At the DFT-HSE06 level, Sn_Zn-v_Zn in ZnO (zinc oxide) (energetically preferred configuration in each charge state) (remark: not checked against measurements) shows an ε(+2/+1) − E_VBM at ΔV/V = +1.5% (hydrostatic) of 0.135 eV, a CTL (+2/+1) referenced to the valence band edge, -2% in-plane biaxial strain on (001) of 0.145 eV, a CTL (+2/+1) referenced to the valence band edge, +2% in-plane biaxial strain on (001) of 0.225 eV, a thermodynamic transition level (+2/+1) relative to the valence band maximum, uniaxial stress along [100] giving -1% strain, energetically preferred orientation of 0.089 eV and a thermodynamic transition level (+2/+1) relative to the valence band maximum, uniaxial stress along [100] giving +1% strain, energetically preferred orientation of 0.099 eV.